First-principles data

GFN1-xTB (tight binding) predicts that zincblende aluminum phosphide (F-43m, no. 216) (+1% biaxial strain in the (001) plane) has a cell volume per atom of 22 A^3/atom. PW91 gives SrAl2SnO6 (R32, no. 155) a calculated energy band gap of 0.6 eV. r²SCAN gives cobalt disilicide (I4/mmm, no. 139) a density of states within about 0.2 eV of the Fermi energy of 0.286 states/eV per atom and a mean Fermi velocity ⟨v_F⟩ of 6.877 10⁵ m/s. GGA-PBE predicts that ZrV3Si4 (Pmm2) has a formation enthalpy of -0.3 eV/atom. r²SCAN predicts that CuAu-I-type GaAs0.5Sb0.5 has a formation enthalpy of -0.3 eV/atom. WC gives TiMoHf2 (Fm-3m) a density of states within about 0.2 eV of the Fermi energy of 1.658 states/eV per atom, a mean Fermi velocity ⟨v_F⟩ of 3.541 10⁵ m/s, a spin polarization around the Fermi energy of 18.55 % and a maximum spin magnetic moment on a single atom of 0.890 μ_B. PET-OMat-S+D3(BJ) (machine-learned potential) predicts that CdZnO2 (P3m1) (at 5 GPa) has a cell volume per atom of 14 A^3/atom. GGA-PBE predicts that ordered ScSe0.75S0.25 (Pm-3m, no. 221) has a cell volume per atom of 20 A^3/atom.